Computed values

At the r2SCAN level, Ga$_{2}$Ag$_{3}$Ca (Cmmm) shows an enthalpy of formation of -0.25 eV/atom.
According to r2SCAN, ScYCa$_{4}$Se$_{6}$ (C2/m) has an enthalpy of formation of -2.16 eV/atom.